{"formula": "In2Si4O11", "sg": "P-1", "xc": "r²SCAN+D3(BJ)", "V/N [Å3/atom]": 14.6}
{"formula": "Sr6CuN", "sg": "C2/m, monoclinic", "case": "at the lattice parameters of Sr6AuN", "xc": "PBEsol", "DOS within ~0.2 eV of E_F [states/eV per atom]": 0.767}
{"formula": "BaSrCa2P2O", "sg": "I4mm, tetragonal", "xc": "MACE-MPA-0 (machine-learned potential)", "Voigt–Reuss–Hill shear modulus [GPa]": 33.00, "E_VRH [GPa]": 82.35, "C11 [GPa]": 101.9, "C12 [GPa]": 34.39, "C13 [GPa]": 27.79, "C33 [GPa]": 105.6}
{"formula": "Ba3SrTa2O9", "sg": "P-3m1", "case": "+1% biaxial strain in the (0001) plane", "xc": "PBEsol", "remark": "without LO-TO splitting", "highest optical phonon frequency at Γ [cm⁻¹]": 824}
{"formula": "C3Ge2Si", "sg": "Imm2, orthorhombic", "xc": "PBEsol", "remark": "doubtful: the gap is so narrow that the bands may be inverted", "hole effective mass m_h* harmonically averaged over directions [m_0]": 0.308}
{"formula": "Ti6W3NiPd2", "sg": "Immm, orthorhombic", "xc": "EAM (force field)", "isotropic aggregate V_S [km s⁻¹]": 2.379, "θ_D from elastic constants [K]": 312.7}
{"formula": "AuSO4", "sg": "I-4, tetragonal", "xc": "HSE06", "theoretical E_g [eV]": 0.00}
{"formula": "SbScS2Te", "sg": "Cm, monoclinic", "xc": "SevenNet-l3i5+D3(BJ) (machine-learned potential)", "V/N [Å3/atom]": 24.6}
{"formula": "TiOsCoGa", "sg": "F-43m, cubic", "xc": "HSEsol", "remark": "doubtful", "theoretical E_g [eV]": 0.63}
{"formula": "PbCdSe2", "sg": "R3m", "xc": "AM05", "remark": "doubtful: it includes the strain energy of another functional's geometry", "enthalpy of formation [eV/atom]": -0.44}
{"formula": "Hf4Pt4ZnHg3", "sg": "P-1, triclinic", "xc": "PBEsol", "remark": "doubtful: the cell and its end members may not have kept one structure", "energy of mixing ΔE_mix (reference states: HfPtZn and HfPtHg, both in space group Cmcm) [meV atom⁻¹]": 5.153}
{"formula": "CuAu-type NbIr", "case": "(110) biaxial strain, ε = -0.8%", "xc": "vdW-DF-cx", "DOS within ~0.2 eV of E_F [states/eV per atom]": 0.796, "⟨v_F⟩ [10⁵ m/s]": 6.235, "ΔE vs. the undeformed cell [meV atom⁻¹]": 2.300, "half-trace of the in-plane stress tensor (compression negative) [GPa]": -2.642}